At the PBEsol level, Rb2InBiI6 in R3 shows a c13 of 11.34 GPa, a c33 of 12.50 GPa, a c44 of 7.36 GPa, a Poisson's ratio (Voigt–Reuss–Hill average) of 0.357, a polycrystalline longitudinal sound velocity of 2.039 km s⁻¹ and a transverse elastic wave velocity in the polycrystal of 0.961 km s⁻¹.

According to AM05, K2Au in P6/mmm has a c13 of 6.10 GPa, a c33 of 29.52 GPa, a c44 of 2.74 GPa and a Poisson's ratio (Voigt–Reuss–Hill average) of 0.430.

At the HSE06 level, VIr3 in I4/mmm shows a c13 of 232.3 GPa, a c33 of 629.5 GPa, a c44 of 271.8 GPa, a Poisson's ratio (Voigt–Reuss–Hill average) of 0.248, a polycrystalline longitudinal sound velocity of 5.859 km s⁻¹ and a transverse elastic wave velocity in the polycrystal of 3.391 km s⁻¹.

At the LDA level, AlPSiS in P3m1 shows a c13 of 13.47 GPa, a c33 of 30.00 GPa, a c44 of 8.30 GPa and a Poisson's ratio (Voigt–Reuss–Hill average) of 0.246.

According to HSE06, CaScS2 in R-3m has a c13 of 52.63 GPa, a c33 of 144.5 GPa, a c44 of 70.38 GPa, a Poisson's ratio (Voigt–Reuss–Hill average) of 0.219, a polycrystalline longitudinal sound velocity of 7.108 km s⁻¹ and a transverse elastic wave velocity in the polycrystal of 4.264 km s⁻¹.

At the r2SCAN level, InAl3SbAs3 in P3m1 shows a c13 of 31.43 GPa, a c33 of 138.8 GPa, a c44 of 29.07 GPa, a Poisson's ratio (Voigt–Reuss–Hill average) of 0.267, an empirical Vickers hardness estimate of 5.391 GPa and a polycrystalline longitudinal sound velocity of 5.077 km s⁻¹.

At the HSE06 level, Ta2Re in I4/mmm shows a c13 of 166.6 GPa, a c33 of 435.2 GPa, a c44 of 144.6 GPa, a Poisson's ratio (Voigt–Reuss–Hill average) of 0.266, a polycrystalline longitudinal sound velocity of 5.085 km s⁻¹ and a transverse elastic wave velocity in the polycrystal of 2.872 km s⁻¹.

At the LDA level, NaRuS2 in P-3m1 shows a c13 of 44.16 GPa, a c33 of 106.6 GPa, a c44 of 32.74 GPa, a Poisson's ratio (Voigt–Reuss–Hill average) of 0.321, a polycrystalline longitudinal sound velocity of 5.132 km s⁻¹ and a transverse elastic wave velocity in the polycrystal of 2.634 km s⁻¹.

At the PBEsol level, AgMnSi in P4/nmm shows a c13 of 106.0 GPa, a c33 of 246.8 GPa, a c44 of 8.54 GPa, a largest local spin magnetic moment μ_spin of 2.048 μB and a Poisson's ratio (Voigt–Reuss–Hill average) of 0.414.

At the PBEsol level, Cs2YScTe4 in P-3m1 shows a c13 of 20.14 GPa, a c33 of 59.87 GPa, a c44 of 20.75 GPa, a Poisson's ratio (Voigt–Reuss–Hill average) of 0.260, a polycrystalline longitudinal sound velocity of 3.213 km s⁻¹ and a transverse elastic wave velocity in the polycrystal of 1.831 km s⁻¹.

At the r²SCAN+rVV10 level, Sn2SiSSe5 in P3m1 shows a c13 of 11.33 GPa, a c33 of 29.00 GPa, a c44 of 9.22 GPa and a Poisson's ratio (Voigt–Reuss–Hill average) of 0.253.

According to r2SCAN, LuInCr2O8 in P-3m1 has a c13 of 11.57 GPa, a c33 of 24.41 GPa, a c44 of 15.84 GPa, a Poisson's ratio (Voigt–Reuss–Hill average) of 0.250, a polycrystalline longitudinal sound velocity of 3.447 km s⁻¹ and a transverse elastic wave velocity in the polycrystal of 1.990 km s⁻¹.

At the r2SCAN level, KInI3 in R-3 shows a c13 of 10.88 GPa, a c33 of 16.31 GPa, a c44 of 6.06 GPa, a Poisson's ratio (Voigt–Reuss–Hill average) of 0.348, a polycrystalline longitudinal sound velocity of 2.205 km s⁻¹ and a transverse elastic wave velocity in the polycrystal of 1.066 km s⁻¹.

According to HSE06, K2In in P6/mmm has a c13 of 2.32 GPa, a c33 of 13.66 GPa, a c44 of 2.16 GPa, a Poisson's ratio (Voigt–Reuss–Hill average) of 0.306, a polycrystalline longitudinal sound velocity of 2.298 km s⁻¹ and a transverse elastic wave velocity in the polycrystal of 1.215 km s⁻¹.

According to vdW-DF3-opt1, AuPbSeF in P4/nmm has a c13 of 59.77 GPa, a c33 of 76.20 GPa, a c44 of 24.54 GPa, a Poisson's ratio (Voigt–Reuss–Hill average) of 0.352, a polycrystalline longitudinal sound velocity of 3.138 km s⁻¹ and a transverse elastic wave velocity in the polycrystal of 1.499 km s⁻¹.

According to PBEsol, Ag3TlGa2S6 in I-4 has a c13 of 58.20 GPa, a c33 of 78.72 GPa, a c44 of 24.82 GPa, a Poisson's ratio (Voigt–Reuss–Hill average) of 0.369, a polycrystalline longitudinal sound velocity of 4.138 km s⁻¹ and a transverse elastic wave velocity in the polycrystal of 1.883 km s⁻¹.

According to PBEsol, lithium bismuthate (LiBiO3) in R3c has a c13 of 62.54 GPa, a c33 of 173.5 GPa, a c44 of 79.96 GPa, a Poisson's ratio (Voigt–Reuss–Hill average) of 0.221, a polycrystalline longitudinal sound velocity of 4.967 km s⁻¹ and a transverse elastic wave velocity in the polycrystal of 2.973 km s⁻¹.

According to LDA, Fe3Al2Ga in P-3m1 has a c13 of 102.2 GPa, a c33 of 420.3 GPa, a c44 of 97.47 GPa, a largest local spin magnetic moment μ_spin of 0.710 μB, a MAE per atom (> 0 for easy axis) of 0.006 meV/atom and a magneto-crystalline anisotropy energy (MAE) per volume (positive values favour an easy axis) of 0.091 MJ/m³.

At the r2SCAN level, CuCd2ScTe4 in I-42m shows a c13 of 38.93 GPa, a c33 of 53.61 GPa, a c44 of 16.71 GPa, a Poisson's ratio (Voigt–Reuss–Hill average) of 0.372, a polycrystalline longitudinal sound velocity of 3.368 km s⁻¹ and a transverse elastic wave velocity in the polycrystal of 1.521 km s⁻¹.

At the r²SCAN+D3(BJ) level, Zn2In2S2Se3 in P-3m1 shows a c13 of 16.55 GPa, a c33 of 59.12 GPa, a c44 of 11.65 GPa and a Poisson's ratio (Voigt–Reuss–Hill average) of 0.306.

According to HSE06, HfRuGe in P-6m2 (in the NbRuGe lattice) has a c13 of 155.2 GPa, a c33 of 404.8 GPa, a c44 of 51.65 GPa, a Poisson's ratio (Voigt–Reuss–Hill average) of 0.367, a polycrystalline longitudinal sound velocity of 5.348 km s⁻¹ and a transverse elastic wave velocity in the polycrystal of 2.452 km s⁻¹.

According to r²SCAN+D3(BJ), TeAsI in P3m1 has a c13 of 10.68 GPa, a c33 of 28.78 GPa, a c44 of 10.30 GPa and a Poisson's ratio (Voigt–Reuss–Hill average) of 0.241.

According to PBEsol, InAlB2P4 in I-42m has a c13 of 72.26 GPa, a c33 of 221.1 GPa, a c44 of 78.78 GPa, a Poisson's ratio (Voigt–Reuss–Hill average) of 0.247, an empirical Vickers hardness estimate of 9.894 GPa and a polycrystalline longitudinal sound velocity of 7.364 km s⁻¹.

According to r2SCAN, Nb4W2CoCu in R-3m has a c13 of 146.7 GPa, a c33 of 318.4 GPa, a c44 of 67.15 GPa, a largest local spin magnetic moment μ_spin of 1.626 μB, a Poisson's ratio (Voigt–Reuss–Hill average) of 0.343 and a polycrystalline longitudinal sound velocity of 5.184 km s⁻¹.

At the PBEsol level, MoFeGaC in P-3m1 shows a c13 of 168.9 GPa, a c33 of 323.6 GPa, a c44 of 113.5 GPa, a largest local spin magnetic moment μ_spin of 1.137 μB, a Poisson's ratio (Voigt–Reuss–Hill average) of 0.307 and a polycrystalline longitudinal sound velocity of 6.248 km s⁻¹.

At the PBEsol level, Mg2SiSe4 in P-3m1 shows a c13 of 26.43 GPa, a c33 of 118.6 GPa, a c44 of 21.77 GPa, a median energy of optical transitions of 5.521 eV, a Poisson's ratio (Voigt–Reuss–Hill average) of 0.301 and a polycrystalline longitudinal sound velocity of 4.290 km s⁻¹.

At the PBEsol level, VIr in P4/mmm (on the lattice of VCu) shows a c13 of 339.3 GPa, a c33 of 539.5 GPa, a c44 of 167.8 GPa, a Poisson's ratio (Voigt–Reuss–Hill average) of 0.372, a polycrystalline longitudinal sound velocity of 6.272 km s⁻¹ and a transverse elastic wave velocity in the polycrystal of 2.832 km s⁻¹.

According to PBEsol, Li2Ba2AsBi in P-6m2 has a c13 of 20.99 GPa, a c33 of 47.90 GPa, a c44 of 27.80 GPa, a Poisson's ratio (Voigt–Reuss–Hill average) of 0.204, a polycrystalline longitudinal sound velocity of 3.519 km s⁻¹ and a transverse elastic wave velocity in the polycrystal of 2.146 km s⁻¹.

At the PBEsol level, UAgSb2 in P4/nmm shows a c13 of 60.62 GPa, a c33 of 111.4 GPa, a c44 of 48.68 GPa, a largest local spin magnetic moment μ_spin of 2.219 μB, a Poisson's ratio (Voigt–Reuss–Hill average) of 0.293 and a polycrystalline longitudinal sound velocity of 3.673 km s⁻¹.

At the HSE06 level, WC-type vanadium carbide shows a c13 of 146.9 GPa, a c33 of 805.7 GPa, a c44 of 137.9 GPa, a largest local spin magnetic moment μ_spin of 0.766 μB, a Poisson's ratio (Voigt–Reuss–Hill average) of 0.252 and a polycrystalline longitudinal sound velocity of 9.747 km s⁻¹. Measurements on VC (cubic, Fm-3m) find a Poisson's ratio of 0.22.

At the r2SCAN level, BaPb2Te3 in P-3m1 shows a c13 of 29.75 GPa, a c33 of 57.16 GPa, a c44 of 33.82 GPa, a Poisson's ratio (Voigt–Reuss–Hill average) of 0.261, a polycrystalline longitudinal sound velocity of 3.127 km s⁻¹ and a transverse elastic wave velocity in the polycrystal of 1.778 km s⁻¹.

According to r2SCAN, AgTlO2 in R-3m has a c13 of 82.90 GPa, a c33 of 263.3 GPa, a c44 of 5.81 GPa and a Poisson's ratio (Voigt–Reuss–Hill average) of 0.415.